According to r2SCAN meta-GGA, YRhNi in Imma has a phonon-limited resistivity at 300 K of 28.9 μΩ cm.

According to DFT (PBEsol), SrCu in R-3m has a phonon-limited resistivity at 300 K of 11.8 μΩ cm.

At the r2SCAN meta-GGA level, LaAu4Pd in F-43m shows a phonon-limited resistivity at 300 K of 52.7 μΩ cm.

According to r2SCAN meta-GGA, TiWGe2Si2 in F222 has a phonon-limited resistivity at 300 K of 41.9 μΩ cm.

According to DFT (PBEsol), ScNi2In in Fm-3m has a phonon-limited resistivity at 300 K of 13.9 μΩ cm.

According to r2SCAN meta-GGA, TaWInC in P-6m2 has a phonon-limited resistivity at 300 K of 37.0 μΩ cm.

According to DFT (PBEsol), Y2Pd2Ge in Immm (on the lattice of La2Pd2Ge) has a phonon-limited resistivity at 300 K of 81.3 μΩ cm.

At the r2SCAN meta-GGA level, Ba2Ag3In in Cm shows a phonon-limited resistivity at 300 K of 71.0 μΩ cm.

According to DFT (PBEsol), Heusler HfNi2Al in Fm-3m has a phonon-limited resistivity at 300 K of 35.4 μΩ cm.

According to DFT (PBEsol), LaYS2 in P4/mmm has a phonon-limited resistivity at 300 K of 19.9 μΩ cm.

According to r2SCAN meta-GGA, BaCaCdAg in Amm2 has a phonon-limited resistivity at 300 K of 36.1 μΩ cm.

At the DFT (PBEsol) level, WNb3Si3Ge in Pm shows a phonon-limited resistivity at 300 K of 29.7 μΩ cm.

According to DFT (PBEsol), TiAl3 in Pmmm (on the lattice of NiAl3) has a phonon-limited resistivity at 300 K of 21.5 μΩ cm. As measured, unstrained TiAl3 (phase not stated) has a resistivity of 16.5 μΩ cm (fused sample).

At the r2SCAN meta-GGA level, TaV2 in I4/mmm (lattice fixed to that of ZrV2) (remark: doubtful) shows a phonon-limited resistivity at 300 K of 72.5 μΩ cm.

According to r2SCAN meta-GGA, RhPd in P4/mmm (lattice fixed to that of RhNi) has a phonon-limited resistivity at 300 K of 3.6 μΩ cm.

According to DFT (PBEsol), NiTeSe in P3m1 (lattice fixed to that of PdTeSe) has a phonon-limited resistivity at 300 K of 30.6 μΩ cm.